[rev-vdW-DF2 with HSE06 band edges] YAl3N4 (Cm), Ce on Y's site, an ordered alloy, with the pure elements as reservoirs (remark: not checked against measurements): formation energy with the Fermi level at midgap = 0.89 eV, energetically most favorable charge state, Fermi level halfway between VBM and CBM = 1 e
[r²SCAN with HSE06 band edges] magnesium aluminium oxide spinel, magnesium-site zinc (ZnMg), using elemental reference phases for the atomic chemical potentials (remark: not checked against measurements): formation energy with the Fermi level at midgap = 2.48 eV, energetically most favorable charge state, Fermi level halfway between VBM and CBM = 0.00 e
[hybrid DFT (HSE06)] cubic ordered ZnSe0.25S0.75 (P-43m), interstitial titanium atom (Ti_i), ordered compound, μi set to the pure elements (remark: a lower state may be missing; a hybrid suits this metal reservoir poorly; not checked against measurements): formation energy with the Fermi level at midgap = 0.91 eV, energetically most favorable charge state, Fermi level halfway between VBM and CBM = 2 e, E_form at the VBM (q = +3) = -2.42 eV, E_form at the VBM (q = +2) = -2.12 eV, E_form at the VBM (q = +1) = -0.24 eV
[r²SCAN with HSE06 band edges] rhombohedral LaAlO3 (R-3c), Gd on La's site, with the pure elements as reservoirs (remark: a lower state may be missing; the guest's 4f shell is frozen; not checked against measurements): formation energy with the Fermi level at midgap = 0.26 eV, energetically most favorable charge state, Fermi level halfway between VBM and CBM = 0.00 e
[hybrid DFT (HSE06)] cubic ordered AlSb0.125As0.875 (F-43m), antimony-site nitrogen (NSb), ordered compound, μi set to the pure elements (remark: not checked against measurements): formation energy with the Fermi level at midgap = -0.77 eV, energetically most favorable charge state, Fermi level halfway between VBM and CBM = 0.00 e, E_form at the VBM (q = 0) = -0.77 eV
[r²SCAN with HSE06 band edges] orthorhombic silicon carbodiimide nitride (Aea2), carbon-site cobalt (CoC), using elemental reference phases for the atomic chemical potentials (remark: not converged with the cell's size; not checked against measurements): formation energy with the Fermi level at midgap = 4.39 eV, energetically most favorable charge state, Fermi level halfway between VBM and CBM = 0.00 e
[rev-vdW-DF2 with HSE06 band edges] monoclinic BiSbTe3 (P2/m), tellurium-site iodine (ITe), ordered alloy, 2n site, 1 Sb + 2 Bi nearest neighbours at a mean 3.04 Å, elemental reservoirs (remark: an unsure finite-size correction; not checked against measurements): formation energy with the Fermi level at midgap = -0.03 eV, energetically most favorable charge state, Fermi level halfway between VBM and CBM = 1 e
[r²SCAN+rVV10 with HSE06 band edges] triclinic ordered GeSe0.75S0.25 (P-1), germanium-site tantalum (TaGe), ordered alloy, site 2i, 1 × S + 2 × Se at ⟨d⟩ = 2.53 Å, defect-favouring growth conditions, Δμ(Ta) = -2.44 eV and Δμ(Ge) = 0 eV vs. the elements (remark: not checked against measurements): formation energy with the Fermi level at midgap = 3.18 eV
[rev-vdW-DF2 with HSE06 band edges] monoclinic ordered Ga0.125Al0.875N (Cm), interstitial lithium atom (Li_i), ordered compound, μi set to the pure elements (remark: a lower state may be missing; not checked against measurements): formation energy with the Fermi level at midgap = 1.18 eV, energetically most favorable charge state, Fermi level halfway between VBM and CBM = 1 e
[hybrid DFT (HSE06)] zinc-blende cadmium(II) telluride (F-43m), cadmium-site lanthanum (LaCd), using elemental reference phases for the atomic chemical potentials (remark: a hybrid suits this metal reservoir poorly; not checked against measurements): formation energy with the Fermi level at midgap = -1.84 eV, energetically most favorable charge state, Fermi level halfway between VBM and CBM = 1 e, E_form at the VBM (q = +1) = -2.63 eV
[rev-vdW-DF2 with HSE06 band edges] Aurivillius-phase strontium bismuth tantalum oxide (Cmc2_1), bismuth-site erbium (ErBi), using elemental reference phases for the atomic chemical potentials (remark: the guest's 4f shell is frozen; not checked against measurements): formation energy with the Fermi level at midgap = -5.30 eV, energetically most favorable charge state, Fermi level halfway between VBM and CBM = 0.00 e
[rev-vdW-DF2 with HSE06 band edges] ferroelectric lithium metaniobate (R3c), niobium-site calcium (CaNb), using elemental reference phases for the atomic chemical potentials (remark: not checked against measurements): formation energy with the Fermi level at midgap = 3.91 eV, energetically most favorable charge state, Fermi level halfway between VBM and CBM = -3 e